First-principles data

Task: estimate the r2SCAN+rVV10 result for Pd5 cluster on Rh(111) (most stable configuration found, no reaction with the surface) (remark: this method missed its lab check; the program warned about an electronic state; the slab's magnetism may be an artefact).
Answer: energy released per atom when isolated adatoms aggregate into the cluster (positive if exothermic) 0.40 eV, binding energy per atom relative to free atoms (positive = bound) 4.11 eV and dissociation energy into adsorbed 3-atom and 2-atom clusters 0.89 eV

Task: estimate the r2SCAN on HSE06 geometries result for a pair made of substitutional C on the Al site and substitutional Ga on the Al site (CAl–GaAl) in corundum (Al₂O₃) (charge 0, spin 1/2, about C1 symmetry, nucleus: O with 1 C at 1.39 Å and 3 Al at 1.96 to 2.17 Å, 1.39 Å from the atom with the most spin) (remark: this charge is never the stable one; in a test radical the isotropic part was over 25% off the all-electron value).
Answer: isotropic ¹⁷O hyperfine constant A_iso -21.3 MHz and electron–nuclear dipolar coupling constant T for ¹⁷O (A∥ = A_iso + 2T) -13.7 MHz

Task: estimate the RPBE//rev-vdW-DF2 result for CH₃OH* → CH₃O* + H* on Ru(0001) precovered with 2.9 PF₃/nm² (surface cell area 1.02 nm²).
Answer: activation barrier relative to the adsorbed reactant 1.05 eV, reverse reaction barrier with respect to separately adsorbed products 1.37 eV and ΔEa,app (covered − clean), with gas-phase reference states 0.13 eV

Q: What does r2SCAN+rVV10 give for one NH3 molecule in amorphous phase of GeSe₂ (at the TS, bottleneck of one cell, d(center–nearest atom) = 2 Å in the unperturbed host, guest–host d_min = 2.40 Å for H···Se) (remark: a learned potential made the glass; a lower path may be missing; the top is approximate, as no saddle converged)?
A: The 7th highest guest harmonic frequency in the frozen-host approximation is 520 cm^-1, the 8th highest guest harmonic frequency in the frozen-host approximation is 480 cm^-1, the 9th highest guest harmonic frequency in the frozen-host approximation is 260 cm^-1, the 10th highest guest harmonic frequency in the frozen-host approximation is 250 cm^-1 and the 11th highest guest harmonic frequency in the frozen-host approximation is 170 cm^-1.

Q: What does r2SCAN-D4/SMD//B3LYP-D4 give for the aqueous Si(GeH₃)(OH)₂-GeH₃ + HF reaction (Si–Ge cleavage, SiGe cluster model) (associative pathway, 4 additional explicit waters, etchant concentration 1 mol/L) (remark: this method missed its lab check; in ωB97M-V/SMD it lies below a neighboring minimum, so is no barrier from that side)?
A: The free energy of the H-transfer transition state TS3 relative to the isolated reactants at 25 °C is 19.6 kJ/mol.

Q: What does rev-vdW-DF2 give for the reaction AlH3(N(CH3)3)* → AlH2(N(CH3)3)* + H* on Al/Ir-terminated IrAl(110) precovered with 6.8 Cl per nm² (surface cell area 1.02 nm²) (remark: this method missed its lab check on clean surfaces' barriers; it may split as it lands; the saddle has no imaginary mode on a rigid slab)?
A: The activation barrier relative to the adsorbed reactant is 0.06 eV.

Task: estimate the PBEsol result for the band of the Mo-O stretch of O bonded to Mo (one mode per cell) at the reacting site after the step O-H* + O-MoO2Cl* → (O)2MoO2* + HCl (earlier: MoO2Cl2 binds at O-H and loses Cl as HCl) on dimerized Si(100)-(2×1) slab with one Si–OH and one Si–H bond per dimer (all Si–OH on the same side of the row) (cell area 1.2 nm²) (remark: the product may have lower forms).
Answer: average bond length for the stretching mode 1.690 Å

Task: estimate the optB86b-vdW on r2SCAN geometries result for vacancy-mediated Mg diffusion in AlTa₂C in P6₃/mmc (on the Al sublattice, in a pair with one Al vacancy) (remark: not checked against measurements; activation energies built on it missed their lab check).
Answer: migration barrier within the (001) plane 0.81 eV and energy of the highest solute–vacancy exchange transition state above the lowest-energy solute–vacancy pair 0.81 eV

Q: What does r²SCAN give for C trapped at a vacancy of N in TaN in P-62m (C next to 5 Ta)?
A: The partial charge on carbon from Bader analysis is -1.76 e and the volume of the C atom's Bader basin is 10.7 Å^3.

Q: What does r²SCAN give for an additional N atom in a-Ru₇₀Ta₃₀ (in one cell, at the most stable site, with nearby atoms Ta 2.00, Ta 2.03, Ta 2.05, Ru 2.21, Ru 2.29 Å away, without zero-point energy) (remark: not checked against measurements; the glass itself settled at a site, which makes this unsure; a most stable site has a host atom moved to another place, and a lower one may have been missed; a learned potential made the glass)?
A: The energy of solution per solute atom at the most favorable site with respect to gas-phase N₂ is -0.76 eV.

Task: estimate the HSE06 result for a pair made of substitutional O on the N site and substitutional Zr on the Al site (ON–ZrAl) in wurtzite AlN in P6₃mc (charge -1, spin 1/2, about Cs symmetry, nucleus: N with 4 Al at 1.89 to 1.92 Å, 3.51 Å from the atom with the most spin, mean of 2 alike).
Answer: ¹⁴N principal hyperfine coupling constant (smallest in magnitude) 8.16 MHz, ¹⁴N A-tensor eigenvalue of intermediate magnitude 8.21 MHz, largest-magnitude principal value of the ¹⁴N hyperfine tensor 10.3 MHz and part of the ¹⁴N hyperfine constant a_iso due to core-electron spin polarization -0.46 MHz

Q: What does r²SCAN give for an O atom (neighbours In at 2.07 Å (which has 5 O), In at 2.18 Å (6 O), In at 2.18 Å (6 O); 1.93 Å from the defect) at an O vacancy (charge +2; the missing O was bonded to 4 In; nearest metals In at 2.1 Å, In at 2.2 Å, In at 2.5 Å, In at 2.7 Å and In at 3.0 Å) in amorphous oxide with a metal composition of In:Ga:Zn = 10:1:1 (remark: not checked against measurements; a learned potential made the glass; includes a lasting rearrangement of the glass; without the cell's charged background, about 0.2 eV higher per unit of positive charge; with the core hole its sign may differ)?
A: The initial-state O 1s core-level binding energy shift relative to the O average in the defect-free film is -0.36 eV and the O 1s binding energy shift in the initial-state approximation, relative to the same atom without the defect is -0.46 eV.

Task: estimate the PBEsol on rescaled r2SCAN geometries result for a free-standing [21̄1̄0] NW (diameter 1.86 nm) of WC in P6̄m2 (wire stoichiometry W₃₈C₃₈, 76 atoms in the 1D unit cell, temperature 300 K, axial current flow) (remark: not checked against measurements).
Answer: G_ball 17.0 G₀, ballistic conductance per unit cross-sectional area 0.487 ×10¹⁵ S/m², ratio of ballistic conductance per cross-sectional area to that of the bulk 1.60, conductivity relative to bulk at the same constant relaxation time 1.02 and percentage of ballistic conductance carried by majority-spin electrons 52 %

Task: estimate the LAK on r2SCAN geometries result for an O atom (bonded to 4 Zn; 3.72 Å from the defect) (the lower in coupling of 2 such) at an O vacancy (charge +2; the missing O was bonded to 2 Ga and 1 Zn; nearest metals Ga at 2.1 Å, Zn at 2.6 Å, Zn at 3.0 Å, Ga at 3.3 Å and Zn at 3.4 Å) in a-Ga-Zn-O (cation ratio Ga:Zn = 1:5) (remark: such values missed their lab check; a learned potential made the glass; the sign means little, as η is near 1).
Answer: ¹⁷O QCC (C_Q) 1.86 MHz

Task: estimate the harmonic transition-state theory on RPBE//rev-vdW-DF2 result for the reaction WO2Cl2* → WO2Cl* + Cl* on Si-terminated tetragonal WSi2(112) precovered with 18.5 W per nm² (1.24 nm² cell) (remark: the surface itself rearranges; the layer is metastable; may be too fast, as any rise to the separated fragments isn't counted).
Answer: base-10 logarithm of the reactive sticking coefficient at 300 °C 0.0

Q: What does r2SCAN on HSE06 geometries give for a pair made of substitutional Zr on the Si site and interstitial Na (Zr_Si–Naᵢ) in quartz (SiO₂) in P3₂21 (charge 0, spin 1/2, about C1 symmetry, nucleus: Na with 6 O at 2.14 to 2.47 Å, part of the defect, 3.16 Å from the atom with the most spin) (remark: this charge is never the stable one)?
A: The Voronoi spin population of the atom is 0.005 electrons.

Q: What does HSE06 on r2SCAN geometries give for an O atom (bonded to 3 Ga; 3.02 Å from the defect) at an O vacancy (charge 0; the missing O was bonded to 3 Ga; nearest metals Ga at 1.5 Å, Ga at 1.6 Å, Ga at 2.1 Å, Ga at 3.3 Å and Ga at 3.4 Å) in a-In-Ga-O (cation ratio In:Ga = 1:5) (remark: such values missed their lab check; a learned potential made the glass)?
A: The ¹⁷O QCC (C_Q) is 6.79 MHz.

Q: What does RPBE on r2SCAN geometries give for vacancy-mediated Re diffusion in Ta₂C in P3̄m1 (on the Ta sublattice, in a pair with one Ta vacancy) (remark: the same calculation in r2SCAN missed its lab check; a structure wasn't relaxed in its final electronic state)?
A: The extrinsic diffusion activation energy (fixed vacancy concentration) is 3.54 eV.

Q: What does PBE0-D3(BJ)/SMD//B3LYP-D4 give for aqueous-phase Si–O bond scission by H₃PO₄ + H₃O⁺ in the SiO₂ model cluster SiF₃-OSi(OH)₃ (3 additional explicit solvent waters, etchant standard state 1 mol/L, etchant pieces together from the start, second alternative route, associative) (remark: this method missed its lab check)?
A: The ΔG‡ at 25 °C (maximum rise in G from the reactants or any prior minimum) is 66.4 kJ/mol.

Q: What does HSE06 give for substitutional Cr on the Ti site (CrTi) in anatase TiO₂ (total magnetic moment 2 μB for q = +2 and 1 μB for q = +1) (remark: the same atoms are lower as another defect; the spin is unsure; such values missed their lab check)?
A: The effective phonon energy at charge +2, +2/+1 configuration coordinate is 39 meV, the relaxation energy in charge state +1, from the equilibrium geometry of charge state +2 is 1.36 eV, the electron–phonon coupling strength (Huang–Rhys factor) in charge state +1, from the geometry of charge state +2 is 27, the effective phonon energy at charge +1, +2/+1 configuration coordinate is 46 meV and the emission FWHM at 0 K for electron capture in charge state +2 is 0.60 eV.

Q: What does binary-encounter-Bethe (BEB) theory on G0W0 levels//ωB97X-D3(BJ) give for gaseous CuCp(NMe3) (name: (cyclopentadienyl)(trimethylamine)copper) (remark: not checked against measurements)?
A: The total electron impact ionisation cross-section at 8 eV is 0.405 Å², the total electron impact ionisation cross-section at 10 eV is 1.31 Å², the total electron impact ionisation cross-section at 12 eV is 2.32 Å², the total electron impact ionisation cross-section at 15 eV is 4.90 Å², the total electron impact ionisation cross-section at 20 eV is 10.4 Å² and the total electron impact ionisation cross-section at 30 eV is 18.8 Å².

Task: estimate the ωB97M-V/SMD//B3LYP-D4 result for the second transition state in the aqueous cleavage of the Si-O bond of Si-OH at a bridgehead of the cage Si(OSiH2O)3SiH (a cluster model of SiO2) by water (helped by H3PO4) (3 further explicit waters, etchant at 1 mol/L, associative path; at this point: Si-O breaks and 2 H transfers).
Answer: Wiberg bond index (WBI) for the Si-O bond to the departing group 0.50, partial charge on the central Si from IAO population analysis 1.88 e and charge of the departing O atom in the intrinsic atomic orbital basis -0.80 e

Task: estimate the HSE06 on r2SCAN geometries result for an O atom (bonded to 2 In and 2 Zn; 3.67 Å from the defect) at an O vacancy with one H 3.6 Å away (charge -1; as H on metal; the missing O was bonded to 2 In and 2 Zn; the metals nearest to the vacant site are In at 1.8 Å, In at 2.1 Å, Zn at 2.3 Å, Zn at 2.4 Å and In at 3.5 Å) in amorphous oxide with a metal composition of In:Ga:Zn = 1:1:4 (remark: such values missed their lab check; a learned potential made the glass; it may ionize in a larger cell; metals trap two of the electrons, and in HSE06 such forms are almost never as stable as charge +1).
Answer: ¹⁷O QCC (C_Q) 3.58 MHz

Task: estimate the r²SCAN result for an extra Ni atom in phosphosilicate glass with one P to eight Si (charge +2, Fermi level at mid-gap, mean over cells' lowest sites) (remark: not checked against measurements; the glass is a bond-switching model).
Answer: heat of solution relative to bulk Ni 3.39 eV and dissolution energy with respect to a free Ni atom -1.20 eV

Q: What does HSE06 ΔSCF on r2SCAN+rVV10 geometries give for a surface O atom (bonded to H and Zn, and to Zn of the adsorbate; donating an H bond to O; 0.6 Å above the adsorbate-free surface's top heavy atom; one of 2 alike) beside reacted ZnEt2 (split into C2H5Zn (on O) and C2H5 (on Zn)) on (0001) face of wurtzite-structure ZnO after hydroxylation, carrying 5.6 OH bridges per nm² (at a coverage of 0.92/nm²) (remark: its lab check passed, but had no case like this; the slab has an unscreened polarization field; the slab's own field lowers the top's lines by roughly 0.2 eV against the substrate's; other products may be lower)?
A: The O 1s BE (vs. E_vac of the adsorbate-free surface, one-point calibration to experiment) is 534.27 eV and the ΔBE(O 1s) vs. the substrate peak is 1.15 eV.

Q: What does r2SCAN+rVV10//rev-vdW-DF2 give for the surface dissociation step SiHCl₂* + * → SiHCl* + Cl* on Si/Ti-terminated Ti₅Si₃(0001) (remark: not checked against measurements; run without spin, with rev-vdW-DF2's change with spin added; the program warned about an electronic state)?
A: The energy of reaction with all species adsorbed separately is -1.31 eV.

Task: estimate the rev-vdW-DF2 result for the reaction AlH3(N(CH3)3)* → AlH2(N(CH3)3)* + H* on Al/Rh-terminated RhAl(110) precovered with 3.0 CH2CHCH2 per nm² (1.01 nm² cell) (remark: this method missed its lab check on clean surfaces' barriers).
Answer: activation barrier relative to the adsorbed reactant 0.21 eV, transition-state energy referenced to the vapour-phase reactant -2.11 eV and ΔEa,app (covered − clean), with gas-phase reference states 1.00 eV

Q: What does RPBE//rev-vdW-DF2 give for an adsorbed layer of CN on Al-terminated NiAl(100) (surface cell area 1.0 nm²) (remark: not checked against measurements)?
A: The adlayer energy of formation normalized per adsorbate, 1.0 adsorbates per nm², reference gases CH₄, NH₃ and H₂ is 2.19 eV, the adlayer energy of formation normalized per adsorbate, 3.0 adsorbates per nm², reference gases CH₄, NH₃ and H₂ is 2.31 eV, the adlayer energy of formation normalized per adsorbate, 4.0 adsorbates per nm², reference gases CH₄, NH₃ and H₂ is 2.28 eV, the adlayer energy of formation normalized per adsorbate, 6.0 adsorbates per nm², reference gases CH₄, NH₃ and H₂ is 2.35 eV, the adlayer energy of formation normalized per adsorbate, 7.0 adsorbates per nm², reference gases CH₄, NH₃ and H₂ is 2.39 eV and the adlayer energy of formation normalized per adsorbate, 8.0 adsorbates per nm², reference gases CH₄, NH₃ and H₂ is 2.51 eV.

Q: What does r2SCAN+rVV10 give for the removal of one surface atom as InF3(g) on HF-adsorbed a-InGaZnO₄ (3.4 HF/nm², initially bare surface) (1.16 nm² surface cell) (remark: not checked against measurements; a rebuilt layer, which a real surface needn't reach; an upper bound; one patch of a glass that a learned potential made)?
A: The energy cost of removal at the easiest site found, with any ligands abstracted from the surface is 6.29 eV.

Task: estimate the r²SCAN result for a pair made of substitutional N on the Se site and substitutional Nb on the W site (NSe–NbW) in 2H-WSe₂ (2H polytype, lattice fixed to experiment, defect charge -1, point group Cs).
Answer: mean separation of the defect's nitrogen atom from 2 neighbouring tungsten atoms 1.994 Å and total spin magnetic moment 1 Bohr magnetons

Task: estimate the r²SCAN result for Li-Ta codoped zincblende AlN with 12.5% and 12.5% of the cations replaced, respectively (cell and ions relaxed to zero stress, single Al₃₆Li₆Ta₆N₄₈ SQS cell) (remark: not checked against measurements).
Answer: a-axis lattice constant 4.450 Å

Q: What does PBEsol on r2SCAN geometries give for substitutional Ir on the Al site (IrAl) in Al₃Ni₂ in P3̄m1 (most stable of the symmetry-inequivalent sites) (remark: not checked against measurements)?
A: The Ir impurity formation energy, referenced to bulk Ir and bulk Al is 1.32 eV.